DFT results

According to r²SCAN+SOC, C₃HfNbTa (space group Imm2) has a theoretical band gap of 0.0 eV.
At the WC level, Cu2HgSiSe2Te2 (space group Fmm2) shows a theoretical band gap of 0.0 eV.
According to HISS, InLuSe₂ (space group R3m) ((0001) in-plane biaxial strain of -0.5%) has a theoretical band gap of 1.2 eV.
According to DD-r²SCANH, CdMgSeTe (space group R3m) has a theoretical band gap of 2.4 eV.
According to HSE06, CdO₁₆W₄Zn₃ (space group P2) ((100) in-plane biaxial strain of +1%) has a theoretical band gap of 4.4 eV.
According to PBEsol, AuCu3O2 (space group P2) has a theoretical band gap of 0.4 eV.
At the HSE06 level, Tl2ZrBr6 (space group R-3) shows a theoretical band gap of 3.6 eV.
At the r2SCAN level, AlAs₂Ga₂P (space group I4̄m2) ((001) in-plane biaxial strain of +1.6%, no out-of-plane cell relaxation) shows a theoretical band gap of 1.5 eV.